formula; system; theory; remark; result
the reaction CHCHC* → CHC* + CH* on Ru/Si-terminated CsCl-type RuSi(110) precovered with 14.4 Si per nm²; 0.97 nm² cell; rev-vdW-DF2; "the barrier may be far too high, as the path may not begin at the reactant's lowest pose; the surface itself rearranges"; "C-C distance in the transition state (breaking bond) 2.23 Å; magnitude of the transition state's imaginary frequency (rigid slab) 539 cm-1; net Bader charge on the adsorbate in the transition state -3.94 e; zero-point correction to the forward barrier -0.09 eV"
aqueous-phase oxidation of SiH(SiH3)2-SiH3 (a model cluster for silicon) by HO2⁻ at the Si-Si bond; microsolvated by 6 additional H2O, c(etchant) = 1 mol/L, oxidation in multiple steps; PBE0-D3(BJ)/SMD//B3LYP-D4; this method missed its lab check; "Gibbs energy barrier at 25 °C (largest rise from the reactants or any minimum reached first) 56.7 kJ/mol; log10 of the Eyring rate per bond in s⁻¹ (25 °C, 1 mol/L of etchant) 2.9"
hydroxylated w-ZnO(0001) with a bridging OH coverage of 5.6 nm⁻²; Cl atom (bonded to Zn of the surface) of reacted AlCl3 (split into AlCl2 (on O and Zn) and Cl (on Zn)), adsorbed at a surface density of 0.92 × 10¹⁴ per cm²; PBEsol ΔSCF on r²SCAN+rVV10 geometries; "its lab check passed, but had no case like this; the slab has an unscreened polarization field; the slab's own field lowers the top's lines by roughly 0.2 eV against the substrate's; other products may be lower"; core-level Cl 2p3/2 binding energy (from the vacuum level of the adsorbate-free surface, calibrated to one measured line) 201.60 eV
Hf single atom + V_Se(top) in free-standing 1T-HfSe2 monolayer; -; RPBE on r²SCAN+rVV10 geometries; "the same calculation in r2SCAN+rVV10 missed its lab check; a site away from the opening is lower"; "binding energy (at its deepest site, against the free atom, positive if bound) 4.15 eV; energy relative to an adatom on the pristine sheet (at its deepest site) -0.15 eV"
ferroelectric orthorhombic ZrO2; Fe interstitial defect; DD-RSH-CAM; -; "distance from the Fe atom to its nearest neighbour, O (charge +5) 1.81 Å; distance from the Fe atom to its nearest neighbour, O (charge +4) 1.82 Å; distance from the Fe atom to its nearest neighbour, O (charge +3) 1.92 Å; distance from the Fe atom to its nearest neighbour, O (charge +2) 1.97 Å; distance from the Fe atom to its nearest neighbour, O (charge +1) 1.96 Å; distance from the Fe atom to its nearest neighbour, O (charge 0) 1.94 Å"
alpha-quartz SiO2; H–S complex (H_i–S_O), charge 0, spin 1/2, about C1 symmetry, nucleus: S with 2 Si at 2.08 to 2.09 Å and 1 H at 2.21 Å, part of the defect, 2.21 Å from the atom with the most spin; PBEsol on HSE06 geometries; "this charge is never the stable one; the sign means little, as η is near 1"; quadrupole coupling eQVzz/h of ³³S -15.2 MHz
the gas-phase dissociation Ru(NMe2)2⁺ → Ru(NMe2) + NMe2⁺ (rearranged); -; ωB97M-V//ωB97X-D3(BJ); not checked against measurements; dissociation energy at 0 K 2.14 eV
CH2OH adsorbed on the (10-15) surface of Ru precovered with 1.2 chd per nm²; 1.69 nm² cell, chd: 1,3-cyclohexadiene; optB88-vdW//rev-vdW-DF2; "the same calculation in rev-vdW-DF2 missed its lab check on clean surfaces; the clean surface's cell may differ in width"; change in adsorption energy from the clean surface (positive if weaker) 0.30 eV
amorphous In-Ga-Zn oxide (In:Ga:Zn = 1:1:2); "O atom (bonded to 1 In, 1 Ga and 2 Zn; 2.56 Å from the defect) at an O vacancy with one H 4.3 Å away (charge -1; as H on metal; the missing O was bonded to 2 In and 2 Zn; the metals nearest to the vacant site are In at 1.7 Å, Zn at 1.9 Å, Zn at 2.0 Å, Zn at 2.6 Å and Zn at 3.3 Å)"; LAK on r²SCAN geometries; "such values missed their lab check; a learned potential made the glass; it may ionize in a larger cell; metals trap two of the electrons, and in HSE06 such forms are almost never as stable as charge +1; includes a lasting rearrangement of the glass"; quadrupole coupling C_Q of ¹⁷O 2.07 MHz
amorphous In-Ga-Zn oxide (In:Ga:Zn = 1:3:6); "O atom (bonded to 1 Ga and 2 Zn; 3.55 Å from the defect) at an O vacancy (charge +2; the missing O was bonded to 1 Ga and 3 Zn; nearest metals Ga at 2.0 Å, Zn at 2.1 Å, Zn at 2.7 Å, Zn at 2.8 Å and Ga at 3.4 Å)"; r2SCAN; "such values missed their lab check; a learned potential made the glass"; "quadrupole coupling C_Q of ¹⁷O 4.52 MHz; field-gradient asymmetry η 0.59"
H_O (one H on an O site) in amorphous In-Ga-Mg oxide with In:Ga:Mg = 1:1:1; E_F − E_CBM = 0, vs. ½O2 and ½H2; HSE06 (relaxed in HSE06); "a learned potential made the glass; not checked against measurements"; standard deviation over sites of the formation energy (charge +1) 0.39 eV
β-Si3N4(0001) (F: 6.0 nm⁻², NH: 6.0 nm⁻²); "etch step (*N)2SiF2 + COF2(g) → (*N)SiF3 + *N(COF) (COF2 breaking the Si-N back bond; once the site has reacted with 1 HF; the site also has a dative bond to *NH2), 1.50 nm² surface cell"; transition-state theory on HSE06-D3(BJ)//r²SCAN+rVV10; r2SCAN+rVV10 missed its lab check on barriers; "log10 of the rate of crossing the barrier in s⁻¹ (from the gas at 1 Torr, per free site, 25 °C) -25.1; log10 of the rate of crossing the barrier in s⁻¹ (from the gas at 1 Torr, per free site, 250 °C) -14.4; log10 of the rate of crossing the barrier in s⁻¹ (from the gas at 1 Torr, per free site, 600 °C) -8.5; log10 of the rate constant of crossing the barrier in s⁻¹ (from the adsorbed state, 25 °C) -17.3; log10 of the rate constant of crossing the barrier in s⁻¹ (from the adsorbed state, 250 °C) -5.5"